crystal  symmetry  case  functional  remark  result
Al  Fm-3m  in tension along [100], other stresses relaxed  RPBE  -  true tensile stress at 1% strain 0.67 GPa; true tensile stress at 2.5% strain 1.66 GPa; true tensile stress at 5% strain 3.18 GPa; true tensile stress at 7.5% strain 4.56 GPa; true tensile stress at 10% strain 5.84 GPa; true tensile stress at 12.5% strain 6.98 GPa
Rh–O bond scission in RhO(Me-amd)* to form Rh(Me-amd)* and O* on Rh(111)  -  Me-amd: N,N'-dimethylacetamidinate  harmonic transition-state theory on optB88-vdW//rev-vdW-DF2  the same calculation in rev-vdW-DF2 missed its lab check on barriers  log10 of the rate constant of the forward reaction in s⁻¹ at 200 °C 9.6; log10 of the rate constant of the forward reaction in s⁻¹ at 300 °C 10.3; log10 of the rate constant of the forward reaction in s⁻¹ at 400 °C 10.8; log10 of the reverse rate constant in s⁻¹ at 300 °C, per site at unit coverages 11.2
HfZrO₄ (HZO)  Pc, #7  gallium replacing hafnium, N↑ − N↓ equivalent to 2 μB at q = +1 and 1 μB at q = 0, higher-lying local minimum at q = 0  DFT-r2SCAN  the same atoms are lower as another defect; one charge would lose its carrier to a band; such energies were too low in their lab check  vertical luminescence energy for conduction-band electron capture, initial defect charge +1 3.66 eV
amorphous SiO₂ on the (2̄01) surface of β-Ga₂O₃  -  O atom (bonded to 4 Ga at 1.88 to 2.13 Å; 6.1 Å into the β-Ga2O3 from the interface) in a stack  PBEsol ΔSCF on HSE06 geometries  atoms' shifts narrowly missed their lab check; one small model of the interface  O 1s photoemission peak shift on the binding-energy scale, measured from the mean position inside the β-Ga₂O₃ 0.14 eV; initial-state part of the O 1s shift (relative to the mean line inside the β-Ga2O3) 0.29 eV; final-state (screening) part of the O 1s shift (relative to the mean line inside the β-Ga2O3) -0.15 eV
In-Ga-Zn oxide (amorphous, 1:3:6 metal atomic ratio)  -  In atom (bonded to 4 O and 1 H; to 5 O without the defect; 1.92 Å from the defect) at an O vacancy holding one H (charge +1; as H on metal; the missing O was bonded to 1 In and 2 Zn; nearest metals Zn at 1.9 Å, In at 2.1 Å, Zn at 2.4 Å, Zn at 3.0 Å and Zn at 3.0 Å)  HSE06 on r²SCAN geometries  such values missed their lab check, which had only other elements; a learned potential made the glass  C_Q(¹¹⁵In) -322 MHz
gas-phase dissociative electron attachment e⁻ + SiH(OEt) → SiH⁻ + OEt  -  -  CCSD(T)//ωB97X-D3(BJ)  not checked against measurements; a structure keeps a stray imaginary mode  reaction threshold energy from thermochemistry at 0 K 3.44 eV
monoclinic HfO2  P21/c  Bi on Hf's site  DD-RSH-CAM  this method missed its lab check  highest stable charge q 1 e; lowest stable defect charge state -1 e
a parallel bilayer of MoSe2 midway between AbA BcB and AbA CaC stacking  -  at -1% biaxial strain, sites lettered from the bottom, anions in capitals  DFT (LDA)  not checked against measurements  energy relative to AbA BcB stacking 19.25 meV per unit cell; vertical distance between the nearest atomic planes of adjacent layers 3.210 Å
Si₂H₆* → 2 SiH₃* on Si-precovered Ir(111) (7.8 Si/nm²)  -  1.03 nm² surface supercell  RPBE//rev-vdW-DF2  not checked against measurements  surface reaction energy ΔE, each adsorbate in its own cell -1.25 eV
Si(110) surface with all other sites capped by H  -  band of the Ge-H stretch of GeH bonded to Ge and two Si (one mode per cell) at the reacting site before the step Cl* + H* → HCl(g) (at two bonded surface atoms (Ge-Cl and Ge-H)), 1.3 nm² supercell  r²SCAN+rVV10  -  average interatomic distance in the bonds that stretch 1.538 Å; Cartesian interatomic force constant along the bond 15.1 eV/Å²
SiF₄ adsorbed on the fluorinated m-ZrO₂(1̄11) surface with a surface F density of 18.0 nm⁻²  -  molecularly adsorbed at 0.75 per nm²  r²SCAN+rVV10  not checked against measurements; the surface is metastable, as it has a lower form  binding energy to the surface (negative if bound) -0.47 eV
Si0.5Ge0.5(100)-(2×1), with one F on each dimer atom  -  etch step (*Ge)2(*GeF)SiF + HF(g) → (*Ge)(*GeF)SiF2 + *GeH (HF breaking the Si-Ge back bond), at the Si that starts bonded to F at 1.59, Ge at 2.38, Ge at 2.38 and Ge at 2.46 Å, whose 2.38 Å bond breaks, 1.22 nm² cell  transition-state theory on r²SCAN+rVV10  this method missed its lab check on barriers; one random arrangement of the alloy  base-10 logarithm of the reaction rate in s⁻¹ per unoccupied site, starting from the gaseous reactant at 1 Torr and 25 °C -12.5; base-10 logarithm of the reaction rate in s⁻¹ per unoccupied site, starting from the gaseous reactant at 1 Torr and 250 °C -6.0; base-10 logarithm of the reaction rate in s⁻¹ per unoccupied site, starting from the gaseous reactant at 1 Torr and 600 °C -2.4; log10 of the rate constant in s⁻¹ for reaction from the adsorbed state at 25 °C -11.9; log10 of the rate constant in s⁻¹ for reaction from the adsorbed state at 250 °C -1.4; log10 of the rate constant in s⁻¹ for reaction from the adsorbed state at 600 °C 4.2
gas-phase reaction CH3NC(CH3)NCH2 → CH3NCCH2 + CH2NH  -  -  RPBE//PBE0-D3(BJ)  the same calculation in ωB97M-V missed its lab check on main-group barriers  enthalpy of activation at 298 K for a single step 253.4 kJ/mol
SiHN(C(CH₃)(NCH(CH₃)₂))(CH(CH₃)₂)* → SiN(C(CH₃)(NCH(CH₃)₂))(CH(CH₃)₂)* + H* on Si-terminated CoSi₂(111)  -  -  r²SCAN+rVV10//rev-vdW-DF2  the same calculation in rev-vdW-DF2 missed its lab check  E_TS − E_IS, with the adsorbed reactant as initial state 0.85 eV
ScNiGe  Pnma, #62  after r2SCAN structural relaxation, unit cell with b < a < c  DFT-r2SCAN  -  ρ₀λ product along a (constant mean free path approximation) 19.8 ×10⁻¹⁶ Ω m²; ρ₀λ product along b (constant mean free path approximation) 10.4 ×10⁻¹⁶ Ω m²; (ρ₀λ)_c, constant mean free path 30.3 ×10⁻¹⁶ Ω m²; ρ·λ (constant-MFP model, with ρ taken as 3/Tr σ) 16.7 ×10⁻¹⁶ Ω m²
glassy InGaZnO₄  -  Zn atom (bonded to 4 O; 2.44 Å from the defect) at interstitial H (charge -1; as a hydroxyl; nearest metals Zn at 2.4 Å, Ga at 2.5 Å, Ga at 2.7 Å, Zn at 2.9 Å and Zn at 2.9 Å)  HSE06 on r²SCAN geometries  such values missed their lab check; a learned potential made the glass; it may ionize in a larger cell; metals trap two of the electrons, and in HSE06 such forms are almost never as stable as charge +1  ⁶⁷Zn NMR quadrupolar coupling parameter C_Q 13.9 MHz
the gas-phase reaction [Cu(OEt)]2 → 2 Cu(OEt)  -  -  ωB97M(2)//PBE0-D3(BJ)  not checked against measurements  Δ_dissH(298 K) 245.2 kJ/mol
alpha-quartz SiO2  P3221  As on O's site, net spin 0 μB at charge +1 and 1 μB at charge 0  DFT-r2SCAN  the spin is unsure; a lower state was found  total mass-weighted distortion ΔQ (+1/0) 3.64 amu^½ Å; maximum ionic displacement between the +1 and 0 charge states 0.29 Å
ZrC (zirconium carbide)  Fm3̄m, #225  (110) face, 16.7 Å thick slab, relaxed (1×1) surface cell, cleaved between planes 1.67 Å apart, both surfaces terminated by Zr and C, C atom 1.47 Å below the topmost atom  DFT-r2SCAN  -  outward relaxation relative to the bulk-terminated position 0.10 Å; in-plane displacement from the bulk position 0.00 Å; Bader charge -1.99 e; minimum C-Zr distance 2.196 Å
in-plane V_Se–V_Se divacancy in free-standing monolayer 1T-ZrSe₂  -  -  r²SCAN+rVV10  a shallow level, mostly set by the cell's size; depends on the cell's size; an unsure charge correction; such values missed their lab check  (+/2+) defect level above the top of the valence band 0.45 eV; (+/2+) defect level below the bottom of the conduction band 0.39 eV; vacuum-aligned ε(+2/+1) -5.54 eV
defect-free freestanding 1H-WS₂ monolayer with one S atom on it  -  at its landing spot on the sheet  r²SCAN+rVV10  -  largest harmonic wavenumber from the guest-only partial Hessian (sheet frozen) 451 1/cm; ω_harm of the guest (2nd highest mode, fixed sheet) 116 1/cm; 3rd largest harmonic wavenumber from the guest-only partial Hessian (sheet fixed) 114 1/cm
1L-WS₂ on 1L-MoS₂ (R-type, AbA BcB)  -  sites lettered from the bottom, anions in capitals, strained to a common lattice, in an applied vertical field D/ε0, positive upward, atoms held fixed, steps are vacuum above minus below, without the applied field's own drop  HSE06 on r²SCAN+rVV10 geometries  not checked against measurements  ΔV at D/ε_0 = -2 V/nm -2044.0 mV; ΔV at D/ε_0 = 0 V/nm -24.8 mV; ΔV at D/ε_0 = 2 V/nm 1995.3 mV
a-Al₂O₃ with a surface OH coverage of 7.2 per nm²  -  HfCl4 adsorbed on a full inhibitor layer of ethanol (bound by EtOH + OH* → C2H5O* + H2O; 5.4 per nm²), less one molecule per cell,, 1.11 nm² surface unit cell  r²SCAN+rVV10  not checked against measurements; one patch of a glass that a learned potential made; the slab has a lower form  E_ads of the molecule (negative = bound) -1.50 eV
hydrogen at an interstitial site near the junction of orthorhombic-phase Hf₀.₅Zr₀.₅O₂(100) and amorphous Al₂O₃  -  site in a-Al₂O₃ at 2.5 Å from interface no. 2, bound to 1 O in the +1 state and to 2 Al in the -1 state  DFT-HSE06  one site in one model  M_tot (spin) for charge state -1 0.00 μ_B; shortest bond length of the H atom, to Al, charge state -1 1.689 Å; IAO partial charge on H (charge state -1) -0.27 e
bare (100) face of TiN  -  bis(ethylbenzene)molybdenum adsorbed on a full inhibitor layer of butanal (bound by butanal → C4H7O* + ½ H2; 5.6 per nm²), 1.78 nm² surface unit cell  transition-state theory on rev-vdW-DF2//r²SCAN+rVV10  not checked against measurements; its electronic state is in doubt; with estimated vibrations  log10 of the molecular desorption rate constant in s⁻¹ at 150 °C 12.9
breaking of the silicon-silicon bond in SiH₂(OH)-SiH₂SiH₃ (a molecular model of silicon) by the OH⁻ ion in water  -  microsolvated by 3 extra waters, 1 mol/L etchant, associative route  DLPNO-CCSD(T)/CBS//B3LYP-D4 plus ωB97M-V/SMD solvation  this method missed its lab check  activation free energy at 25 °C (largest rise from the reactants or any earlier minimum) 54.8 kJ/mol; log10(k_Eyring/s⁻¹) per bond at 25 °C with 1 mol/L etchant 3.2
beta-silicon nitride  -  carbon–phosphorus complex (C_N–P_Si), charge -1, spin 1/2, on the N site with 3 Si at a mean 1.74 Å, about Cs symmetry, nucleus: Si with 4 N at 1.68 to 1.74 Å, 3.0 Å from the atom with the most spin, mean of 2 alike  r²SCAN on HSE06 geometries  this charge is never the stable one  Voronoi spin population of the atom 0.045 electrons
clean (110) surface of tungsten  -  C atom (in CH3; bonded to 3 H, and to 3 W of the surface; one of 2 alike) of reacted GaMe3 (split into CH3Ga (on W) and 2 × CH3 (on W)), adsorption density 0.88 nm⁻²  RPBE ΔSCF on r²SCAN+rVV10 geometries  not checked against measurements; other products may be lower  C 1s binding energy shift with respect to C bound to 3 H and one Ga in gaseous trimethylgallium after addition of the adsorbate-free substrate's work function -0.44 eV
pair of neutral Cu and Tc atoms in vacuum  -  b = 0 trajectory on the lowest electronic state found, as a function of relative translational energy  scalar-relativistic CCSD(T)  not checked against measurements  r_min(E = 1 eV) 1.873 Å; r_min(E = 3 eV) 1.749 Å; r_min(E = 1000 eV) 0.606 Å; r_min(E = 3000 eV) 0.4311 Å
reaction Ni(tmeda)* → Ni(CH3N(CH2)CH2CH2N(CH3)CH3)* + H* on Al/Ni-terminated NiAl(110)  -  tmeda: tetramethylethylenediamine  r²SCAN+rVV10//rev-vdW-DF2  this method puts whole depositions too far uphill  surface reaction energy ΔE, each adsorbate in its own cell 0.37 eV
reactant complex of the gas-phase addition Ta((CH3)3CN)(N(CH3)2)3 + BH3 → TaH(BH2NC(CH3)3)(N(CH3)2)3  -  total electron spin 0  ωB97M-V//ωB97X-D3(BJ)  not checked against measurements  H − H(separated reactants) at 298 K -189.7 kJ/mol
HfAl₂O₅ with an amorphous structure  -  reaction Al-O + H2O → Al-OH + H-O of one molecule with one Al-O bond, single typical site, bond length 1.77 Å, target Al coordination: 4 O, leaving O coordination: 2 Al and 1 Hf, angles to the bond at O: 113°, 142°  PBE0-D3(BJ) on r²SCAN+rVV10 geometries  barely checked against measurements; a learned potential made the glass; other bonds change too; probably about 0.2 eV too low, to judge by coupled cluster on molecules; the search is unsure in glasses with a metal; the attacked bond doesn't fully break; a higher saddle may lie on the way  saddle-point energy (isolated molecule + pristine glass taken as zero) 1.32 eV